Simulation summary

Within transition-state theory on r2SCAN+rVV10, the reaction O-H* + Ru(EtCp)2 → O-Ru(EtCp)* + EtCpH (Ru(EtCp)2 = bis(ethylcyclopentadienyl)ruthenium) at a full inhibitor layer of benzotriazole (bound by benzotriazole + OH* → C6H4N3* + H2O; 2.1 per nm²), less one molecule per cell, on OH-terminated amorphous SiO$_{2}$ (4.1 OH nm⁻²) (1.45 nm² supercell, gas pressure 10 Pa) (remark: not checked against measurements; one patch of a glass that a learned potential made; the reference layer relaxed to a lower form; the slab has a lower form; with estimated vibrations) is found to have a log10 of the pre-exponential factor for product desorption in s⁻¹ at 250 °C of 17.9.
The reaction Ru(chd)(CO)3 → C9H7O3Ru* + H* (by C-H scission, on the surface's metal atoms; Ru(chd)(CO)3 = tricarbonyl(1,3-cyclohexadiene)ruthenium) at a full inhibitor layer of aniline (bound by aniline → C6H6N* + ½ H2; 4.5 per nm²), less one molecule per cell, on bare TiN(100) (1.78 nm² cell) was studied in rev-vdW-DF2//r2SCAN+rVV10 (remark: not checked against measurements; other bonds change too), where its energy change of reaction from isolated reactants to adsorbed products equals 1.20 eV.
Within r2SCAN+rVV10, the reaction O-H* + Hf(NMe2)4 → O-Hf(NMe2)3* + HNMe2 (Hf(NMe2)4 = tetrakis(dimethylamido)hafnium) at a full inhibitor layer of dichlorodimethylsilane (bound by SiMe2Cl2 + H* → SiC2H6Cl* + HCl; 3.3 per nm²) on OH-terminated amorphous HfO$_{2}$ (6.7 OH nm⁻²) (1.19 nm² periodic slab model) (remark: not checked against measurements; one patch of a glass that a learned potential made) is found to have a transition-state level, with the zero of energy at the separated reactants of 1.79 eV, an energy barrier with respect to the adsorbed state of 2.53 eV and an inhibitor-induced shift in transition-state energy (inhibited minus uninhibited surface, each at its best site) of 3.84 eV.
The reaction CCTBA → C12H9Co2O6* + H* (by C-H scission; CCTBA = dicobalt hexacarbonyl tert-butylacetylene) at a full inhibitor layer of aniline (bound by aniline → C6H6N* + ½ H2; 1.9 per nm²), less one molecule per cell, on bare Ru(0001) (1.57 nm² cell, gas at 10 Pa) was studied in transition-state theory on rev-vdW-DF2//r2SCAN+rVV10 (remark: not checked against measurements; with estimated vibrations), where its log10 of the site-normalized net reaction rate in s⁻¹ at 150 °C, with competing channels neglected equals 4.1, its log10 of the site-normalized net reaction rate in s⁻¹ at 250 °C, with competing channels neglected equals 4.1 and its log10 of the site-normalized net reaction rate in s⁻¹ at 350 °C, with competing channels neglected equals 4.0.
Methoxo(methyl)bis(methylcyclopentadienyl)hafnium adsorbed on a full inhibitor layer of butanethiol (bound by BuSH → C4H9S* + ½ H2; 6.1 per nm²) on bare W(110) (1.48 nm² cell) was studied in r2SCAN+rVV10, where its minimum C(molecule)–H(inhibitor) distance equals 2.75 angstrom, its height of the precursor's Hf relative to the undisturbed layer's topmost non-H atom equals 4.2 angstrom and its sum of the Bader net atomic charges over the adsorbed molecule equals 0.00 e.
Within r2SCAN+rVV10, Si(NCO)4 adsorbed on a full inhibitor layer of butanethiol (bound by BuSH → C4H9S* + ½ H2; 6.1 per nm²) on bare Cu(111) slab (1.48 nm² periodic slab model) (remark: not checked against measurements) is found to have a molecular adsorption energy, E(surface + molecule) − E(surface) − E(molecule) of -0.41 eV.